DFT results

| compound | symmetry | system | method | remark | result |
|---|---|---|---|---|---|
| tetragonal Mn₄PdPtNi₄ | P4/m, no. 83 | - | DFT-PBEsol | doubtful | E_MAE (easy axis > 0) 0.217 meV per atom |
| trigonal PdNi₂ | P-3m1, no. 164 | under biaxial strain of +1.5% in the (0001) plane, other dimensions fixed | DFT-PBEsol | doubtful | E_MAE (easy axis > 0) 0.109 meV per atom; magnetocrystalline anisotropy energy density (positive for an easy axis) 1.411 MJ/m³ |